DFT results

Within DFT-r2SCAN, BeTiSi (P4/nmm) is found to have a formation energy per atom of -0.51 eV/atom.

CaIn7Ga (Fmm2) was studied in DFT-r2SCAN, where its formation energy per atom equals -0.15 eV/atom.

Within r2SCAN+rVV10, Ti3C2O2 (R-3m) is found to have a formation energy per atom of -1.91 eV/atom.

AuCsO2 (Cmcm) was studied in DFT-r2SCAN, where its formation energy per atom equals -0.90 eV/atom.

HfMoZn (Imma) was studied in DFT-r2SCAN, where its formation energy per atom equals -0.14 eV/atom.

GaAsP2O8 (C2) was studied in DFT-r2SCAN, where its formation energy per atom equals -2.06 eV/atom.

Within r2SCAN+rVV10, Pd2SnWS4 (I-42m) is found to have a formation energy per atom of -0.38 eV/atom.

Within DFT-r2SCAN, Sn2CuIrTi2 (I-42d) is found to have a formation energy per atom of -0.54 eV/atom.

Within DFT-r2SCAN, Pd2YSb (Fm-3m) is found to have a formation energy per atom of -0.89 eV/atom.

Al2Hf (Cmmm) was studied in DFT-PBEsol, where its formation energy per atom equals -0.44 eV/atom.

Within r2SCAN+rVV10, BaRaNaO (Cmm2) is found to have a formation energy per atom of -1.37 eV/atom.

Within DFT-r2SCAN, LaH3 (P63cm) is found to have a formation energy per atom of -0.68 eV/atom.